First-principles data

- La2Pd4Ge3Sb in P-4m2, tetragonal: DFT (r2SCAN) Fermi-level density of states 0.58 per eV per atom
- LaRuAl4Ge2 in P4/mmm, tetragonal: DFT (r2SCAN) Fermi-level density of states 0.28 per eV per atom